NO adsorbed on Ru(0001) precovered with 1.9 chd per nm², 1.59 nm² cell, chd: 1,3-cyclohexadiene / r2SCAN+rVV10//rev-vdW-DF2 (remark: the same calculation in rev-vdW-DF2 missed its lab check on clean surfaces; the clean surface's cell may differ in width) / coverage-induced change in adsorption energy from the clean surface (positive if weaker) -0.20 eV
a single Ni adatom at an A step (with a square microfacet) of Ag(111) / transition-state theory on r2SCAN+rVV10 (remark: this method missed its lab check on barriers; functionals disagree on its spin; the prefactor is assumed, and may be tenfold off) / step-edge exchange rate per path for adatom descent at 25 °C 7e+08 s⁻¹ / step-edge exchange rate per path for adatom descent at 100 °C 3.5e+09 s⁻¹ / step-edge exchange rate per path for adatom descent at 250 °C 2.2e+10 s⁻¹ / step-edge exchange rate per path for adatom descent at 400 °C 6e+10 s⁻¹
the reaction AlH3(N(CH3)3)* → AlH2(N(CH3)3)* + H* on Al-terminated γ-TiAl(110) precovered with 8.8 CH3 per nm², 1.37 nm² cell / harmonic transition-state theory on RPBE//rev-vdW-DF2 (remark: the surface itself rearranges; counts from the reactant's rearranged layer; the search may have missed a lower arrangement of the layer; may include a further rebuilding of the surface; the layer is metastable; may be too fast, as any rise to the separated fragments isn't counted) / log10 γ (reaction probability per gas-phase collision with the surface, no blocking by the layer, 300 °C) -12.9
amorphous In-Ga-O with In:Ga = 1:1, Ga atom (bonded to 5 O; 3.86 Å from the defect) at an O vacancy holding one H (charge +1; as H on metal; the missing O was bonded to 1 In and 2 Ga; nearest metals Ga at 1.9 Å, Ga at 1.9 Å, In at 2.4 Å, In at 3.4 Å and Ga at 3.5 Å) / HSE06 on r2SCAN geometries (remark: such values missed their lab check; a learned potential made the glass) / ⁷¹Ga NMR quadrupolar coupling parameter C_Q -11.3 MHz
hexagonal GaN, Cl interstitial (Cl_i), charge +1, no free-carrier scattering, averaged over directions / PBEsol (partly with r2SCAN force constants) + T-matrix and Boltzmann transport (remark: the same calculation in r2SCAN missed its lab check on dopants that give free carriers; the defect's scattering is probably a little low) / lattice contribution to the thermal conductivity at 300 K with 1 × 10¹⁷ defects per cm³ 223 W/m·K / phonon thermal conductivity at 300 K and a defect density of 1 × 10¹⁸ cm⁻³ 213 W/m·K / phononic thermal conductivity at 300 K with 1 × 10¹⁹ defects per cubic centimetre 164 W/m·K / κL at 300 K with 1 × 10²⁰ defects/cm³ 71.5 W/m·K / lattice thermal conductivity (LTC) with 1 × 10^21 defects/cm^3 at T = 300 K 21.4 W/m·K
a free-standing (-111) film of 6 cation layers cut from monoclinic (P21/c) ZrO2, 2×1 cell, bare, doped with 1 Si for Zr per 89 Å² cell, dopants in the outermost cation layer / r2SCAN on r2SCAN+rVV10 geometries (remark: the same calculation in r2SCAN+rVV10 missed its lab check) / energy of segregation from the middle of the slab (negative if exothermic) -1.305 eV per Si
O substituting for As near the interface of Al2O3 with As-terminated In0.5Ga0.5As(001), 4.4 Å into the In0.5Ga0.5As from interface 1, the upper As-terminated (001) face of In0.5Ga0.5As against Al2O3, at a site bonded to 2 Ga + 2 In / DFT-r2SCAN (remark: one site in one model; one charge is only metastable; includes a wider rearrangement of the stack; the same calculation in HSE06 missed its lab check) / Et − Ev (+1/-1), In0.5Ga0.5As 0.24 eV
ScAl7N8 [Cm], interstitial W, an ordered alloy / DFT-r2SCAN / Bader charge of the W atom in charge state -1 0.06 e / Bader charge of the W atom in charge state -2 -0.37 e